Computed values

Co2Ni3 (space group I4/mmm, no. 139) was studied in HSE06, where its net magnetic moment equals 1.22 μB/atom.

Within r2SCAN, Cu4Pt3 (space group R3m, no. 160) is found to have a lattice constant a of 2.695 Å, a lattice constant c of 44.65 Å, a density of 14.88 g/cm³, a mean distance to the nearest neighbour of 2.576 Å and a shortest distance between two atoms of 2.500 Å.

Within r²SCAN+rVV10, Bi3GaS3TeSe2 (space group Pm) is found to have a volume of 28.1 Å³/atom.

The point defect Zn_{Cu} in CuGaHg2Te4 (space group I-4, no. 82) (1 in 5) was studied in HSE06 (remark: doubtful: it includes the strain energy of another functional's geometry), where its substitution energy equals 0.14 eV.